Computed values

When double perovskite Ba2ZnMoO6 is calculated with an optimally tuned hybrid (PBE-based), the tuned share of exact exchange at short range is 18.2 % and the spread of the Wannier function that it's tuned on is 1.59 Å².

When the (130) monoclinic Nb-Ni compound Nb2Ni7 surface [C2/m, no. 12] (spin polarisation off) is calculated with DFT (r2SCAN), the surface energy is 2.5 J/m2.